DFT results

## SrAgSn (space group Pnma)
r2SCAN meta-GGA results
bulk modulus: 49 GPa